Calculated properties

Calculations on Fe₃CoAl (Cm, #8) with r2SCAN yield a maximum magnetic moment on an individual atom of 2.89 Bohr magnetons, a volume magnetization μ_0M of 1.81 T, an absolute spin polarisation at the Fermi level of 36 % and a magnetic energy difference ΔE = E_other − E_FM (lowest-energy other order) of 57 meV per magnetic atom. With r2SCAN, we obtain for In₇Ga₈Al₁₆CrO₄₈ (C2, #5) (remark: the magnetic order is undecided) a maximum magnetic moment on an individual atom of 2.55 Bohr magnetons, a volume magnetization μ_0M of 0.04 T and a magnetic energy difference ΔE = E_other − E_FM (lowest-energy other order) of 0.0 meV per magnetic atom.